Crystal & Space group & System & Theory & Remark & Result & expt. \\
\hline
FeCo2AlC & #10 & Mn_Fe, 1 in 6 & DFT (LDA) & - & density of states within about 0.4 eV of the Fermi level 0.975 states/eV per atom; spin polarisation near the Fermi level -20.19 %; net spin moment of the cell 6.417 μB; largest spin moment on one atom 1.358 μB & - \\
Al8PAs5Sb2 & Pm & neutral Al interstitial, 48-atom cell, from the pure elements & PBEsol+D3(BJ) & doubtful: it includes the strain energy of another functional's geometry & formation energy 2.25 eV & - \\
Cs2BaCd2O4(0 1 0) & #12 & 5.9 Å film & rVV10 & doubtful: it includes the strain energy of another functional's geometry & surface energy 0.57 J/m² & - \\
Ca2ZnNSb & #123 & neutral Zn_Ca, 30-atom cell, from the pure elements & DFT (r2SCAN) & - & formation energy 3.02 eV & - \\
HgNO3I & #62 & - & HSEsol & - & calculated band gap 3.50 eV & - \\
Mg3La4Y(1 1 0) & #123 & 5.4 Å film & HSEsol & doubtful & density of states within about 0.2 eV of the Fermi level 0.992 states/eV per atom & - \\
beta-FeSi2 & - & Cu_Si (site 1 of 2), 1 in 16 & DFT (r2SCAN) & - & calculated gap between filled and empty levels 0.000 eV & - \\
Li3NbO4 & #217 & - & DFT-PBEsol & - & formation energy -2.48 eV per atom & - \\
AgCd2GaSe4(0 1 0) & #8 & 10.4 Å film & hybrid DFT (HSE06) & - & mean distance to the nearest neighbour 2.490 Å; distance between the film's outermost nuclei 9.275 Å; shortest distance between two atoms 2.318 Å & - \\
Ag5Al3 & - & thin film exposing the (100) face, about 9 Å thick ({103} on the underlying tetragonal axes), with Au for the outermost Ag & DFT (r2SCAN) & - & density of states within about 0.2 eV of the Fermi level 0.306 states/eV per atom & - \\
TaNiSi(10-11) & #166 & 13.2 Å film & hybrid DFT (HSE06) & - & work function 4.78 eV & - \\
Pt2CuGa & #123 & - & MS-B86bl & - & density of states within about 0.4 eV of the Fermi level 0.234 states/eV per atom & - \\
ZrAuCu(1 0 0) & #107 & 3.4 Å film & DFT (r2SCAN) & - & surface energy 1.78 J/m² & - \\
Mg3Cd4S6Se & #8 & neutral V_Cd (site 4 of 4), 28-atom cell & DFT (LDA) & doubtful: the moment doesn't fit the electron count, so bands are partly filled on this k-mesh & net spin moment of the cell 1.446 μB; largest spin moment on one atom 0.246 μB & - \\
LaZnAl & #12 & - & hybrid DFT (HSE06) & - & density of states within about 0.4 eV of the Fermi level 0.401 states/eV per atom & - \\
V12AuGa3 & #47 & neutral Vac_Ga (site 2 of 2), 32-atom cell, from the pure elements & DFT (r2SCAN) & - & formation energy 3.99 eV & - \\
Sn7ZnO8 & #38 & Pb_Sn (site 2 of 5), 1 in 14 & PBEsol+D3(BJ) & doubtful: it includes the strain energy of another functional's geometry & substitution energy 0.53 eV & - \\
W2TiMoTe8 & #156 & Bi_Te (site 8 of 8), 1 in 24 & r²SCAN+rVV10 & - & density of states within about 0.4 eV of the Fermi level 0.331 states/eV per atom & - \\
FeSeO4(1 0 0) & #31 & 11.9 Å film & r²SCAN+rVV10 & not the ground state & ionization potential 5.44 eV & - \\
MoRh3Al2 & #123 & - & DFT-PBEsol & - & formation energy -0.76 eV per atom & - \\
UPb2TeO8(0 0 1) & #14 & 7.9 Å film & HISS & - & electron affinity 2.67 eV & - \\
AlB2-type ScB2(10-11) & - & 4.3 Å film & hybrid DFT (HSE06) & - & calculated band gap 0.00 eV & bulk ScB2 (P6/mmm): band gap 0 eV (a metal, no gap) \\
Si3C & #164 & As_Si (next to 1 C), 16.7% As & DFT (r2SCAN) & - & lattice constant a 3.228 Å; lattice constant c 14.44 Å; mean distance from the doped site to its nearest neighbour 2.271 Å; change in volume per atom 10.68 % & - \\
Ca2Zn2Bi3 & P-1 & neutral Bi vacancy (next to 3 Ca and 4 Zn), 28-atom cell & hybrid DFT (HSE06) & - & density of states within about 0.4 eV of the Fermi level 0.209 states/eV per atom & - \\
TaPt & #51 & neutral V_Pt (site 1 of 2), 24-atom cell, Ta-rich & DFT-PBEsol & - & formation energy 2.34 eV & - \\
SnGe2SiTe5S3 & P1 & - & DFT-PBEsol & - & formation energy -0.15 eV per atom & - \\
La2Pd2Cu & #12 & Ag_Cu, 1 in 6 & DFT-PBEsol & - & substitution energy -0.21 eV & - \\
L12 Ni3Si & - & Mn_Si, 1 in 8 & DFT (r2SCAN) & - & density of states within about 0.4 eV of the Fermi level 0.586 states/eV per atom; spin polarisation near the Fermi level -23.45 %; net spin moment of the cell 7.906 μB; largest spin moment on one atom 3.740 μB & - \\
Sc2TiZn6(10-10) & #191 & 12.8 Å film & hybrid DFT (HSE06) & - & net magnetic moment 0.26 μB per atom & - \\
ordered Cd0.8Hg0.2Te & #119 & - & DFT-PBEsol & without LO-TO splitting & highest zone-center phonon frequency 157 cm⁻¹ & - \\
YIn3Ir4O14 & #166 & - & DFT (r2SCAN) & - & density of states within about 0.4 eV of the Fermi level 0.379 states/eV per atom; spin polarisation near the Fermi level -28.16 %; largest spin moment on one atom 0.736 μB & - \\
Li2PtH6 & Fm-3m & (111) surface, 15.3 Å film & HISS & - & ionization potential 7.26 eV & - \\